First-principles data

Pb2SeS in R-3m, temperature: 900, bands: hse06 by Boltzmann transport at a constant relaxation time (r2SCAN's bands fitted to HSE06's, with spin-orbit coupling) → Seebeck coefficient α (no doping, 900 K) -5 μV K⁻¹